Crystal, Symmetry, Method, Density [g/cm^3], Average nearest-neighbor distance ⟨d_NN⟩ [Å], Cell length a [Å], Lattice parameter b [Å], Unit-cell edge length c [Å], Mean bond length between the Si site and its 4 nearest neighbours [Å]
Tl2BeSiTe4, "Fmm2, orthorhombic", DFT (r2SCAN), 6.600, 2.693, 12.07, 12.11, 19.76, 2.540